orthorhombic Rb2BaO2 [Pbcn]
functional: PBE0
calculated minimum direct band gap: 3.29 eV
calculated energy gap including spin-orbit interaction: 3.28 eV
volumetric mass density: 4.36 g cm⁻³
signed distance to the hull of all other phases (positive above): 25 meV per atom

orthorhombic caesium tribromide [Pnma]
functional: DD-RSH-CAM with spin-orbit coupling
calculated DD-RSH-CAM direct–fundamental gap difference E_g,dir − E_g: 0.06 eV

monoclinic Y6IrSe5 [C2/m]
functional: r²SCAN+rVV10, from the optical spectrum
conduction-electron plasma energy: 2.10 eV

rhombohedral Cu3Zr3Te8 [R-3m]
functional: r2SCAN meta-GGA
bulk modulus B_0: 57 GPa

tetragonal BaSr2Ti2O7 [I4/mmm]
functional: r2SCAN meta-GGA
bulk modulus B_0: 150 GPa

rhombohedral HgGa2Se2 [R-3m]
functional: r²SCAN+D4
remark: without LO-TO splitting
ω_max(Γ): 312 cm-1

rhombohedral SrGa2As2O7 [R32]
functional: HSE06, of the electrons alone, at long wavelengths
optical birefringence: 0.102
index of refraction (n): 1.714

Ta2W [I4/mmm], no spin
functional: r2SCAN meta-GGA
volumetric mass density: 17.57 g cm⁻³
cohesive energy (E_coh): 8.00 eV/atom
D(E_F): 0.893 per eV per atom

Ag2InAlO4 [P-3m1]
functional: r2SCAN meta-GGA
calculated band gap E_g: 1.2 eV

tetragonal FeCo4Al3 [P4/mmm]
functional: r2SCAN meta-GGA
V/N: 11 A^3/atom

monoclinic Y4Ga2O9 [P2_1/c]
functional: r2SCAN meta-GGA
volumetric mass density: 5.05 g cm⁻³
signed distance to the hull of all other phases (positive above): 29 meV per atom
cohesive energy (E_coh): 6.46 eV/atom

tetragonal lanthanum orthovanadate (1 0 0) surface
functional: r2SCAN meta-GGA
γ_surf: 0.5 J m⁻²

monoclinic Tl4As2O7 [C2/c]
functional: r²SCAN+rVV10 with the gap of HSE06, with independent particles
film extinction coefficient at 633 nm: 0.00
n (film, λ = 633 nm): 2.24

orthorhombic Y2Ni2Sn [Immm]
functional: DFT (PBEsol)
V/N: 19 A^3/atom

orthorhombic ZnAlON [Pmc2_1]
functional: r2SCAN meta-GGA
volumetric mass density: 4.60 g cm⁻³
signed distance to the hull of all other phases (positive above): -14 meV per atom

triclinic Sr4ZrN4 [P-1]
functional: strained cells' levels (r²SCAN, without spin-orbit coupling)
hole deformation potential: 2.8 eV